Simulation summary

Sc$_5$As$_4$Se in I4/m, neutral Sc vacancy (V$_{\mathrm{Sc}}$) (next to 4 As and 2 Se), supercell of 30 atoms | HSE | density of states N(E) averaged over approximately E$_F$ ± 0.4 eV: 0.085 states/eV per atom
Zr$_6$BiSb in Pm$\bar{3}$, neutral Bi interstitial (Bi$_{\mathrm{i}}$), 32-atom host supercell, chemical potentials taken from the elemental phases | MACE-MPA-0 (machine-learned potential) | E$_f$: 3.41 eV
HfAu$_5$Zn$_4$ in P4/mmm, (110) surface plane, film thickness 4.4 Å | HSE | density of states N(E) averaged over approximately E$_F$ ± 0.2 eV: 0.418 states/eV per atom
TlCO2H in Pnna, orthorhombic, (001) slab, 5.8 Å thick film | HSE | calculated band gap E$_g$: 4.03 eV
Co$_2$Si$_3$ in P$\bar{3}$m1 | GGA-PBEsol | volume: 11.6 Å³ per atom
CaTi$_2$O$_4$ in Cmcm, Hf replacing Ca (Hf$_{\mathrm{Ca}}$), 1 out of 6 | OFR2 (remark: doubtful: it includes the strain energy of another functional's geometry) | substitutional energy: 1.83 eV
AuAgSn$_2$ in P2$_1$/m, (010) surface plane, film thickness 6.5 Å | BEEF-vdW (remark: doubtful: it includes the strain energy of another functional's geometry) | surface energy per unit area: 0.50 J/m^2
ZrCuGa in Pnma, (010) surface plane, film thickness 4.1 Å | GAM (remark: doubtful: it includes the strain energy of another functional's geometry) | surface energy per unit area: 1.68 J/m^2
Zr$_2$NiCu$_3$Si$_4$ in P$\bar{4}$m2, Ag replacing Cu (Ag$_{\mathrm{Cu}}$) (site 1 of 3), 1 out of 12 | GGA-PBEsol | density of states N(E) averaged over approximately E$_F$ ± 0.4 eV: 0.249 states/eV per atom
CrW$_5$Pt$_2$ in P$\bar{4}$m2 | SevenNet-0 (machine-learned potential) | G$_H$: 58.66 GPa | E$_{VRH}$: 165.5 GPa | highest Gamma-point phonon wavenumber of the calculated cell: 236.2 cm-1 | formation energy referenced to the Pm$\bar{3}$n phases of Cr$_3$Pt and W$_3$Pt: -1.318 meV per atom | Poisson's ratio (Hill): 0.411 | longitudinal sound velocity v$_l$ (polycrystalline): 4.628 km s⁻¹
Pd$_3$SbO$_8$ in R$\bar{3}$m, neutral O vacancy (V$_{\mathrm{O}}$) (next to 2 Pd and 1 Sb), 24-atom host supercell, chemical potentials taken from the elemental phases | GGA-PBEsol | E$_f$: 1.74 eV
BaCaAu$_2$ in Fm$\bar{3}$m, (110) surface plane, film thickness 10.7 Å | r²SCAN (remark: doubtful) | density of states N(E) averaged over approximately E$_F$ ± 0.2 eV: 0.664 states/eV per atom